First-principles data

Compound; Space group; Method; Remark; Energy of mixing from CsMgH3 and RbMgH3 in the R-3m structure [meV/atom]
Cs2RbMg3H9; R-3m; DFT-HSE06; doubtful: it includes the strain energy of another functional's geometry; 0.489